First-principles data

Q: What does HSE06@PBE give for a (100) slab of tetragonal GeO4Zr (I-4m2, no. 119) (5.8 Å thick)?
A: The ionisation energy is 7.67 eV.

Task: estimate the DFT-r2SCAN result for a (11-20) slab of rhombohedral B2NP (R3m, no. 160) (8.7 Å thick).
Answer: ionisation energy 4.95 eV

Task: estimate the DFT-PBE result for a (110) slab of thortveitite (O7Sc2Si2) (C2/m, no. 12) (5.1 Å thick).
Answer: ionisation energy 6.98 eV

Task: estimate the DFT-PBEsol result for a sheet of Hf2TiS6 (C2/m) (2 layers).
Answer: ionisation energy 6.25 eV

Task: estimate the DFT-PBE result for a (110) slab of zinc-blende GaN (F-43m, no. 216) (11.2 Å thick).
Answer: ionisation energy 5.74 eV
In experiments on GaN (P63mc), the ionisation energy is 7.5 eV (p-type; sum of electron affinity and band gap).

Q: What does PBE0@PBE give for a sheet of LiSbO2 (P4mm) (1 layer) (remark: doubtful)?
A: The ionisation energy is 6.52 eV.

Q: What does PBE0@PBE give for a (010) slab of monoclinic Be3MgO4 (Cm, no. 8) (5.7 Å thick)?
A: The ionisation energy is 7.82 eV.

Q: What does revPBE give for the (11-20) surface of GeSi3C3Sn (P3m1) (8.3 Å film)?
A: The ionisation energy is 4.23 eV.